Computed values

Within r2SCAN, Li2TaNbS4 (space group P-6m2) is found to have a V_zz(Li) of -0.052 ×10²¹ V/m², a η of the EFG at Li of 0.00, a Li quadrupolar coupling constant C_Q (absolute value) of 0.051 MHz, a highest pure quadrupole resonance frequency of lithium of 0.025 MHz, a V_zz(Ta) of -6.75 ×10²¹ V/m² and a η of the EFG at Ta of 0.00.
Sr2AgGe (space group Fm-3m) was studied in r2SCAN, where its real relative permittivity (n² − k²) at 633 nm equals 0.66 and its imaginary permittivity ε″ at 633 nm equals 16.